First-principles data

Calculations on a neutral Pt-on-Al antisite defect in AlPtMo6 [Pm-3] (cell size N_atoms = 32) with PBE yield an average DOS within approximately ±0.4 eV of the Fermi level of 0.774 states/eV per atom. With LDA, we obtain for Hf on the Ta site in NbTaLi2O6 [R3] (1 in every 4 substituted) a calculated widest DOS gap near the Fermi level EF of 3.323 eV and a calculated occupied-unoccupied gap of 0.000 eV. Calculations on the (001) facet of WZnO4 [P2/c] (t_film = 7.4 Å) with PBE yield a calculated minimum direct energy gap of 2.154 eV. Calculations on Zr2HfN3 [I4/mmm] with PBEsol yield a lattice parameter along the a axis of 3.206 Å, a cell parameter along the c axis of 13.60 Å, a volumetric mass density of 9.572 g/cm³, a ⟨dNN⟩ of 2.238 Å and a minimum interatomic distance of 2.208 Å. Calculations on Al3In [Pmmm] with LDA (remark: doubtful: it includes the strain energy of another functional's geometry) yield a formation enthalpy of 0.13 eV atom⁻¹. With PET-OMat-S (machine-learned potential), we obtain for BaAsBr [Cc] a lowest zone-center optical phonon frequency (negative if imaginary) of 34.83 cm⁻¹. With PBE, we obtain for the (0001) facet of MnNb2 [P-3m1] (t_film = 14.2 Å) (remark: doubtful) a ⟨dNN⟩ of 2.646 Å, a film thickness measured between the outermost atomic centers of 12.89 Å and a minimum interatomic distance of 2.592 Å. With r2SCAN, we obtain for AgCo2 [P-3m1] an average DOS within approximately ±0.4 eV of the Fermi level of 0.716 states/eV per atom, a spin polarization near the Fermi level of -64.96 % and a maximum local spin moment of 2.040 μ_B. Calculations on Hf on the Ti site in C54-TiSi2 (1 in every 12 substituted) with optB88-vdW (remark: doubtful: it includes the strain energy of another functional's geometry) yield a ΔE_sub of 0.23 eV. With LDA, we obtain for the (11-20) facet of Sn2GePb [P3m1] (t_film = 4.5 Å) an electron affinity (EA) of 4.41 eV. With PET-OMat-S (machine-learned potential), we obtain for Au10SrBa [P6/mmm] a formation enthalpy of -0.47 eV atom⁻¹. Calculations on AlGa3PAs3 [P1] with PBE yield a lattice parameter along the a axis of 4.018 Å, a cell parameter along the b axis of 6.959 Å and a cell parameter along the c axis of 6.959 Å. Calculations on the (010) facet of TiHfSi4 [Amm2] (t_film = 7.2 Å) with PET-MAD-S 1.6 (machine-learned potential) yield a surface energy γ of 2.13 J/m². With PBE, we obtain for a 2D slab of InBr3 [C2/m] (thickness of 2 layers) an IP of 7.20 eV. Calculations on NbMoSe4 [P-6m2] with rev-vdW-DF2 yield a lattice parameter along the a axis of 3.376 Å and a cell parameter along the c axis of 12.90 Å. With PBE, we obtain for the (110) facet of cubic LiI (t_film = 8.5 Å) a surface energy γ of 0.14 J/m². With PBE, we obtain for a neutral Mg-on-Zn antisite defect in Zn3MgO4 [Pm-3m] (32-atom supercell, elemental reference states) a formation enthalpy of -2.83 eV. With PBEsol+D3, we obtain for the (11-20) surface of Ga2NP [P3m1] (7.1 Å film) an IP of 5.40 eV. With PBEsol, we obtain for the (11-20) facet of Sn2SbBr [P-6m2] (t_film = 6.4 Å) a calculated electronic band gap of 0.00 eV. With PBEsol, we obtain for a 2D slab of TaZrSe4 a work function φ of 4.94 eV. With PBEsol, we obtain for I on the Se site in Hg2Cd2SeTe3 [P3m1] (1 in every 4 substituted) a lattice parameter along the a axis of 4.584 Å, a cell parameter along the c axis of 14.81 Å, an average distance from the dopant site to its 4 nearest neighbors of 3.099 Å and a ΔV_atom/V_atom of 2.673 %. With PBEsol, we obtain for Zr2GeSi3O12 [P2] a formation enthalpy of -2.79 eV atom⁻¹. Calculations on Nb2LiNaO6 [R3] with PBEsol+D3(BJ)-ATM yield an average volume per atom of 11.6 Å^3/atom. With LDA, we obtain for CaF2-type Ga2Pt (remark: doubtful) an average DOS within approximately ±0.4 eV of the Fermi level of 0.448 states/eV per atom. Calculations on a neutral La vacancy in hexagonal LaCl3 [P63/m] (cell size N_atoms = 24) with r2SCAN+rVV10 yield a net spin magnetic moment per cell of 3 μ_B and a maximum local spin moment of 0.355 μ_B. Experiment gives MgO (rocksalt, Fm-3m) an electron affinity of 0.85 eV (300 K). Calculations on the (110) surface of MgO [Fm-3m] (8.9 Å film) with r2SCAN+rVV10 yield an electron affinity (EA) of 2.33 eV. With r2SCAN+rVV10, we obtain for a 2D slab of FeS [P4/nmm] (thickness of 2 layers) (remark: doubtful) a cleaving energy of 0.43 J/m². With rigid-ion Morse (force field), we obtain for SnGe2O6 [C2] a bulk modulus of 9 GPa. Calculations on a 2D slab of 3R-NbS2 (1-layer) with LDA yield an average DOS within approximately ±0.2 eV of the Fermi level of 0.854 states/eV per atom. With PBEsol, we obtain for S on the N site (next to 3 Ge) in Ge3Si3N8 [P-6] (1 in every 16 substituted) a calculated widest DOS gap near the Fermi level EF of 1.929 eV and a calculated occupied-unoccupied gap of 0.000 eV. Calculations on W7TaN8 [Pm] with vdW-DF2 yield an average DOS within approximately ±0.4 eV of the Fermi level of 0.484 states/eV per atom. Calculations on Ir2BaP2 [I4/mmm] with rSCAN yield an average DOS within approximately ±0.2 eV of the Fermi level of 0.478 states/eV per atom.